Au3 Ga2 Pd3 (space group P-62m) by hybrid DFT (HSE06) -> calculated band gap 0.00 eV